Compound & Symmetry & Method & Bulk modulus [GPa] \\
\hline
TaSiC2 & #6 & PET-OMat-S (machine-learned potential) & 195 \\